magnesium mercury sulfide (Mg₂HgS₃) (Fdd2), Mg-on-Hg antisite (MgHg), Δμ at the growth limit of lowest defect ΔHf by r²SCAN with HSE06 band edges => formation energy E_f of the defect with charge +2 for a Fermi level at the top of the valence band -0.09 eV, formation energy E_f of the defect with charge +1 for a Fermi level at the top of the valence band -0.14 eV, formation energy E_f of the defect with charge 0 for a Fermi level at the top of the valence band -0.04 eV
hafnium zirconium platinum antimonide (Hf₂ZrPt₄Sb₄) (I4̄2m), Sn-on-Sb substitution (SnSb), at (0, 0, 0.27), Wyckoff 4e, for the growth condition that minimizes the defect's E_f by r²SCAN with HSE06 band edges => formation energy E_f of the defect with charge 0 for a Fermi level at the top of the valence band 0.90 eV, formation energy E_f of the defect with charge -1 for a Fermi level at the top of the valence band 0.92 eV
calcium gallium arsenide (CaGa₂As₂) (R3̄m), O-on-As substitution (OAs), Δμ at the growth limit of lowest defect ΔHf by r²SCAN with HSE06 band edges => formation energy E_f of the defect with charge 0 for a Fermi level at the top of the valence band 1.73 eV, formation energy E_f of the defect with charge -1 for a Fermi level at the top of the valence band 1.74 eV, formation energy E_f of the defect with charge -2 for a Fermi level at the top of the valence band 1.76 eV, formation energy E_f of the defect with charge -3 for a Fermi level at the top of the valence band 1.81 eV
CaCN2 (R-3m), P on N's site, in the growth that favours it most by r²SCAN with HSE06 band edges (remark: further charges may be stable) => formation energy E_f of the defect with charge +1 for a Fermi level at the top of the valence band 1.63 eV, formation energy E_f of the defect with charge 0 for a Fermi level at the top of the valence band 2.52 eV